Formula & Space group & Functional & Result \\
\hline
NbTa2C3 & P-3m1, #164 & DFT-PBEsol & density of states within about 0.2 eV of the Fermi energy 0.319 states/eV per atom; isotropic shear modulus μ (Hill approximation) 227.8 GPa; aggregate Young's modulus Y (VRH) 557.5 GPa; elastic stiffness constant C11 627.5 GPa; elastic stiffness constant C12 168.8 GPa; elastic stiffness constant C13 213.2 GPa \\
WMoN2 & P3m1 & DFT-r2SCAN & density of states within about 0.2 eV of the Fermi energy 0.627 states/eV per atom; avg. Fermi velocity v_F 3.781 10⁵ m/s; direction-averaged Drude plasma frequency 5.202 eV; Drude plasma frequency for light polarized in the basal plane 4.569 eV; c-axis unscreened plasma energy 6.279 eV; directionally averaged resistivity–mean free path product 9.074 10⁻¹⁶ Ω m² \\